Calculated properties

ωB97M(2)//PBE0-D3(BJ) run on the gas-phase reaction AlCl3(NH2Me) → AlCl3 + MeNH2 (remark: this method missed its lab check) finished: bond dissociation energy at 298 K (as an enthalpy) = 174.3 kJ/mol